{"compound": "PbTe2", "space_group": "Pnnm", "method": "r2SCAN+rVV10", "VBM-referenced center of mass of the occupied Te 5p partial DOS [eV]": -2.81}
{"compound": "Bi4HgS7", "space_group": "Cm", "method": "r2SCAN+rVV10", "VBM-referenced center of mass of the occupied S 3p partial DOS [eV]": -2.39}